According to DFT-HSE06, Ca2Ir3Si in #166 has a c33 of 257.8 GPa, a c44 of 45.16 GPa, a ν_H of 0.316, a polycrystalline longitudinal sound velocity of 4.749 km/s, a speed of sound (shear waves, polycrystal) of 2.464 km/s and a Debye characteristic temperature from elastic data of 318.6 K.
At the HISS level, BaSrCu2Sb2 in #44 (remark: doubtful) shows a computed E_g of 0.61 eV.